Calculations on P21/c HfO2 with 50% Zr on the cation sublattice in a layered arrangement that sequentially fills neighboring cation planes normal to the polar-phase a axis (stress-free, Hf16Zr16O64 cell) with HSE06 on r2SCAN+rVV10 geometries yield a calculated bandgap energy (counting any defect levels) of 5.30 eV.
Calculations on perovskite SrTiO3 with 1 Sr replaced by Ca in a supercell of 8 formula units (stress-free, space group P1) with DD-PBE0 on r2SCAN+rVV10 geometries (remark: not checked against measurements) yield a calculated bandgap energy of 3.48 eV.
Calculations on wurtzite Al0.75Sc0.25N with La on 16.7% of the cation sites (stress-free, one quasi-random Al28Sc12La8N48 cell) with HSE06 on r2SCAN+rVV10 geometries (remark: this method missed its lab check) yield a calculated bandgap energy (counting any defect levels) of 3.28 eV.
Calculations on a 3-layer stack of BN in Ab Ca Ac stacking (sites lettered from the bottom, anions in capitals) with HSE06 on r2SCAN+rVV10 geometries (remark: not checked against measurements) yield a calculated bandgap energy of 5.70 eV.
With r2SCAN+rVV10, we obtain for polar orthorhombic (Pca21) HfO2 with Ce on 6.25% of the cation sites (clamped to the polar phase's (111) plane at +3% biaxial strain, in its own lowest orientation, one quasi-random Hf30Ce2O64 cell) (remark: not checked against measurements) a calculated bandgap energy (counting any defect levels) of 2.28 eV.
Calculations on Zr-doped rutile TiO2 (1 Zr replacing Ti in 8 formula units) ((110) film at +2% biaxial strain, space group Cm) with DD-PBE0 on r2SCAN+rVV10 geometries (remark: not checked against measurements; for one orientation of the dopants; its symmetry isn't settled) yield a calculated bandgap energy of 3.34 eV.
With HSE06 on r2SCAN+rVV10 geometries, we obtain for P21/c-phase ZrO2 with 6.25% of cation sites Gd, 6.25% of cation sites Sc and 3.12% of O sites vacant to compensate charge (stress-free, one quasi-random Zr28Gd2Sc2O62 cell) (remark: not checked against measurements; 4f levels left out) a calculated bandgap energy (counting any defect levels) of 5.26 eV.
With HSE06 on r2SCAN+rVV10 geometries, we obtain for perovskite-phase BaTiO3 with Y occupying 1 of the Ti sites and F occupying 1 of the O sites in 8 formula units (lowest arrangement found, stress-free, space group P1) (remark: not checked against measurements) a calculated bandgap energy of 3.88 eV.
With HSE06 on r2SCAN+rVV10 geometries, we obtain for wurtzite GaN with Gd on 50% of the cation sites (stress-free, one quasi-random Ga24Gd24N48 cell, lowest unconstrained path found for polarization reversal in 48 formula units) (remark: 4f levels left out) a calculated bandgap energy (at the transition state) of 2.56 eV.
Calculations on Pca2₁ Hf0.5Zr0.5O2 with 6.25% Sn on the cation sites ((001) film at 0% biaxial strain, one quasi-random Hf15Zr15Sn2O64 cell) with HSE06 on r2SCAN+rVV10 geometries (remark: not checked against measurements) yield a calculated bandgap energy (counting any defect levels) of 5.42 eV.
With r2SCAN+rVV10, we obtain for layered hexagonal (held flat) AlN with Ca on 4.17% of the cation sites and O on 4.17% of the anion sites (stress-free, one quasi-random Al46Ca2N46O2 cell) (remark: the same calculation in HSE06 missed its lab check) a calculated bandgap energy (counting any defect levels) of 3.70 eV.
Calculations on a rhombohedral-stacked WS2 bilayer in the AbA BcB configuration (sites lettered from the bottom, anions in capitals) with HSE06 on r2SCAN+rVV10 geometries (remark: not checked against measurements) yield a calculated bandgap energy of 1.91 eV.
With HSE06 on r2SCAN+rVV10 geometries, we obtain for Ge-doped Pca21 ZrO2, 12.5% of cation sites, with (100)-layered dopants occupying adjacent cation planes in sequence (stress-free, Zr28Ge4O64 cell) (remark: not checked against measurements) a calculated bandgap energy (counting any defect levels) of 5.10 eV.
Calculations on tetragonal ZrO2:Al,Ta (P42/nmc, 3.12% Al and 3.12% Ta relative to all cations) (stress-free, one quasi-random Zr30AlTaO64 cell) with HSE06 hybrid DFT (remark: not checked against measurements) yield a calculated bandgap energy (counting any defect levels) of 5.70 eV.
With HSE06 on r2SCAN+rVV10 geometries, we obtain for cubic zinc-blende Zn0.67Mg0.33O with 8.33% of the cations substituted by Sr (stress-free, one quasi-random Zn28Mg16Sr4O48 cell) (remark: this method missed its lab check) a calculated bandgap energy (counting any defect levels) of 3.31 eV.
Calculations on monoclinic (P21/c) ZrO2 with Sc on 6.25% of the cation sites and Nb on 6.25% of the cation sites (stress-free, one quasi-random Zr28Sc2Nb2O64 cell) with HSE06 on r2SCAN+rVV10 geometries (remark: not checked against measurements) yield a calculated bandgap energy (counting any defect levels) of 4.61 eV.
With HSE06 on r2SCAN+rVV10 geometries, we obtain for P42/nmc tetragonal Hf0.5Zr0.5O2, Sc on 6.25% of cation sites, compensating O vacancies on 1.56% of O sites (clamped to the polar phase's (111) plane at +3% biaxial strain, in its own lowest orientation, one quasi-random Hf15Zr15Sc2O63 cell) (remark: not checked against measurements; the tetragonal cell is distorted, and is tetragonal only on average) a calculated bandgap energy (counting any defect levels) of 5.52 eV.
Calculations on wurtzite Ga0.75Sc0.25N with 12.5% Y on the cation sublattice (stress-free, one quasi-random Ga30Sc12Y6N48 cell, lowest unconstrained path found for polarization reversal in 48 formula units) with HSE06 on r2SCAN+rVV10 geometries yield a calculated bandgap energy (at the transition state) of 3.17 eV.
Calculations on Hf0.5Zr0.5O2 (polar orthorhombic, Pca2_1) co-doped with Al on 6.25% and Ge on 3.12% of cation sites, with charge-compensating vacancies on 1.56% of the O sublattice (stress-free, one quasi-random Zr15Hf14Al2GeO63 cell, uniform polarization reversal through the tetragonal structure) with HSE06 on r2SCAN+rVV10 geometries (remark: the tetragonal structure is distorted) yield a calculated bandgap energy (at the transition state) of 5.03 eV.
With DFT (PBEsol), we obtain for the polar o-phase of ZrO2 (Pca2₁) (clamped to the polar phase's (001) plane at +1% biaxial strain, in its own lowest orientation) (remark: not checked against measurements) a calculated bandgap energy of 3.82 eV.
With DFT-LDA, we obtain for P42/nmc tetragonal ZrO2, Tm on 12.5% of cation sites, compensating O vacancies on 3.12% of O sites (stress-free, one quasi-random Zr28Tm4O62 cell) (remark: not checked against measurements; 4f levels left out) a calculated bandgap energy (counting any defect levels) of 3.85 eV.
Calculations on an antiparallel bilayer of PtS2 on HfS2 in AbC AcB stacking (sites lettered from the bottom, anions in capitals, strained to a common lattice) with HSE06 on r2SCAN+rVV10 geometries (remark: not checked against measurements) yield a calculated bandgap energy of 1.80 eV.
Calculations on Y-doped layered hexagonal GaN (16.7% of cation sites, layers held flat) (clamped to the wurtzite phase's (0001) plane at +1% biaxial strain, one quasi-random Ga40Y8N48 cell) with r2SCAN+rVV10 (remark: the same calculation in HSE06 missed its lab check) yield a calculated bandgap energy (counting any defect levels) of 1.93 eV.
Calculations on wurtzite AlN with 33.3% In on the cation sublattice ((0001) film at +1% biaxial strain, one quasi-random Al32In16N48 cell, lowest unconstrained path found for polarization reversal in 48 formula units) with HSE06 on r2SCAN+rVV10 geometries yield a calculated bandgap energy (at the transition state) of 2.84 eV.
With RPBE//rev-vdW-DF2, we obtain for Th2S3-type titanium(III) oxide (remark: on a k-mesh that can miss the band edges) a calculated bandgap energy of 0.23 eV. Measurements on Ti2O3 (phase not stated) find a band gap of 0.2 eV (semiconducting phase below 390 K).
Calculations on Y-doped layered hexagonal AlN (16.7% of cation sites, layers held flat) (stress-free, one quasi-random Al40Y8N48 cell) with r2SCAN meta-GGA (remark: the same calculation in HSE06 missed its lab check) yield a calculated bandgap energy (counting any defect levels) of 2.58 eV.
Calculations on the antipolar Pbca phase of Hf0.5Zr0.5O2 with La substituted on 6.25% of the cation sites and 1.56% of the O sites vacant for charge compensation (stress-free, one quasi-random Hf15Zr15La2O63 cell) with r2SCAN meta-GGA (remark: not checked against measurements) yield a calculated bandgap energy (counting any defect levels) of 4.12 eV.
Calculations on a coherent rutile TiO2/HfO2 multilayer with periodic (110) stacking (1 and 1 cation planes in turn, stress-free, space group Pm) with DFT-LDA (remark: not checked against measurements) yield a calculated bandgap energy of 2.33 eV.
With HSE06 on r2SCAN+rVV10 geometries, we obtain for wurtzite GaN with 4.17% Gd on the cation sublattice (stress-free, one quasi-random Ga46Gd2N48 cell) (remark: this method missed its lab check; 4f levels left out) a calculated bandgap energy (counting any defect levels) of 3.24 eV.
Calculations on wurtzite GaN with Er on 50% of the cation sites (stress-free, one quasi-random Ga24Er24N48 cell) with HSE06 on r2SCAN+rVV10 geometries (remark: this method missed its lab check; 4f levels left out) yield a calculated bandgap energy (counting any defect levels) of 2.97 eV.
Calculations on Y-doped layered hexagonal Al0.75Sc0.25N (8.33% of cation sites, layers held flat) (clamped to the wurtzite phase's (0001) plane at +3% biaxial strain, one quasi-random Al32Sc12Y4N48 cell) with HSE06 on r2SCAN+rVV10 geometries (remark: this method missed its lab check) yield a calculated bandgap energy (counting any defect levels) of 2.63 eV.
With r2SCAN meta-GGA, we obtain for P21/c-phase Hf0.5Zr0.5O2 with 6.25% of cation sites Gd, 3.12% of cation sites Si and 1.56% of O sites vacant to compensate charge (stress-free, one quasi-random Zr15Hf14Gd2SiO63 cell) (remark: not checked against measurements; 4f levels left out) a calculated bandgap energy (counting any defect levels) of 4.39 eV.